Simulation summary

Ge4Si (space group No. 141) was studied in HSE06 hybrid DFT, where its E_f equals 0.02 eV atom⁻¹.